First-principles data

Task: estimate the PBE result for Al at the Ga position (AlGa) (site 1 of 2) in In$_{2}$GaN$_{3}$ in #156 (1 in 6).
Answer: lattice parameter a 3.454 Å, c-axis lattice parameter 16.92 Å, average nearest-neighbor distance at the 4-coordinate dopant site 1.980 Å and relative change in mean atomic volume -0.580 %

Q: What does PBEsol give for Ga3PAsSb in P3m1?
A: The lattice parameter a is 4.057 Å, the c-axis lattice parameter is 9.966 Å, the D$_{calc}$ is 5.105 g/cm3, the ⟨d$_{NN}$⟩ is 2.434 Å and the shortest interatomic distance is 2.363 Å.

Q: What does PBE give for Sc at the Ti position (ScTi) in Ti$_{2}$CoNiSi$_{8}$ in #65 (1 in 4)?
A: The lattice parameter a is 7.184 Å, the unit-cell parameter b is 14.07 Å, the c-axis lattice parameter is 3.577 Å, the average nearest-neighbor distance at the 8-coordinate dopant site is 2.728 Å and the relative change in mean atomic volume is 1.985 %.

Task: estimate the PBE result for NbMo in Cmmm.
Answer: lattice parameter a 3.229 Å, unit-cell parameter b 4.598 Å and c-axis lattice parameter 4.527 Å

Task: estimate the PBEsol result for HfZrSi2 in Pmn21.
Answer: lattice parameter a 3.766 Å, unit-cell parameter b 6.888 Å and c-axis lattice parameter 5.240 Å

Task: estimate the rVV10 result for Pb5SnO6 in Pm.
Answer: lattice parameter a 6.392 Å, unit-cell parameter b 4.106 Å, c-axis lattice parameter 9.401 Å, D$_{calc}$ 8.470 g/cm3, ⟨d$_{NN}$⟩ 2.297 Å and lattice parameter β (conventional cell) 96.41 deg

Q: What does PBE give for Ba$_{2}$ZrSnO$_{6}$ in #123?
A: The lattice parameter a is 4.224 Å and the c-axis lattice parameter is 8.377 Å.

Task: estimate the r2SCAN result for zinc blende SiGe.
Answer: lattice parameter a 5.558 Å